formula, case, functional, remark, quadrupole coupling C_Q of ¹⁷O [MHz], field-gradient asymmetry η
amorphous oxide with a metal composition of In:Ga:Zn = 3:1:2, "O atom (bonded to 1 In and 2 Ga; 2.56 Å from the defect) at an O vacancy holding two H (charge 0; as two H on metals; the missing O was bonded to 2 In and 1 Ga; nearest metals Ga at 1.8 Å, In at 2.1 Å, In at 2.4 Å, Ga at 3.4 Å and Zn at 3.5 Å)", r2SCAN meta-GGA, such values missed their lab check; a learned potential made the glass, 5.42, 0.23